First-principles data

Formula & Symmetry & Case & experiment & Method & Result \\
\hline
La3Si2O7Cl3 & P21 & - & - & DFT (r2SCAN) & mean Bader atomic volume of lanthanum 18.8 Å3; mean Bader atomic volume of silicon 2.8 Å3; mean Bader atomic volume of oxygen 14.9 Å3; mean Bader atomic volume of chlorine 26.3 Å3 \\
RbKTcF6 & P-31c & - & - & DFT (r2SCAN) & magnitude of the K quadrupole coupling constant 4.75 MHz; highest nuclear quadrupole resonance frequency of potassium 2.37 MHz; Tc-site V_zz 1.40 ×10²¹ V/m²; Tc quadrupolar asymmetry parameter η_Q 0.00; magnitude of the Tc quadrupole coupling constant 4.36 MHz; highest nuclear quadrupole resonance frequency of technetium 0.727 MHz \\
LaBi2O4Te & P4/mmm & - & - & DFT (r2SCAN) & free-carrier plasma energy without interband screening 2.94 eV; minimum principal-axis bare plasma energy ħω_p,min 0.20 eV; first (lowest) plasmon energy 9.06 eV; solar energy absorption of an opaque layer 71 %; light transmittance τ_v of a 10 nm layer 87 %; spectral extent of optical hyperbolicity 0.75 eV \\
La2IrAgGa & P21/m & 193Ir Mössbauer spectrum & - & DFT (r2SCAN) & Ir Mössbauer shift δ (w.r.t. Ir metal) 1.98 mm/s \\
CuNiCr2O8 & C2/m & - & - & r2SCAN+U shifted to the HSE06 gap & calculated offset of the absorption onset above the band gap 0.28 eV; photon energy hν at the 10 per micron onset of direct absorption 3.71 eV; α at 589 nm (direct transitions only) 0.00 per μm; theoretical maximum power conversion efficiency of a 0.5 μm thick solar cell from direct absorption 4.6 % \\
MgAg2Au6 & C2/m & - & - & DFT (r2SCAN) & 4d-projected local density of states at the Fermi level per eV per silver atom 0.045; 5d-projected local density of states at the Fermi level per eV per gold atom 0.072 \\
TaNi8Rh6 & P-1 & - & - & DFT (r2SCAN) & formation energy -0.09 eV atom⁻¹ \\
K3La3ZrS8 & R-3m & - & - & r2SCAN+rVV10 & E_hull 34 meV per atom; E_coh 5.18 eV atom⁻¹; density ρ 3.34 g cm⁻³ \\
Cu2ZnSnSe4 & I-42m & - & density = 5.67 g/cm³ (stannite, 298 K) & DFT (r2SCAN) & rigidity modulus 26.6 GPa; Young's modulus E 70.2 GPa; negative ratio of transverse to axial strain 0.32; density ρ 5.63 g cm⁻³; modulus of hydrostatic compression 64.2 GPa; universal elastic anisotropy (A_U) 0.89 \\
MnHf3Te8 & R-3m & - & - & r2SCAN+rVV10 & net magnetic moment μ 0.29 μB/atom \\
Sr2Au3Al & Pmm2 & - & - & DFT (r2SCAN) & DOS at the Fermi level 0.58 per eV per atom \\
LaCr(PO4)2 & P-3 & - & - & r2SCAN+U & in-plane (ab) electron effective mass 13 m_e; m_e* along c 6.7 m_e \\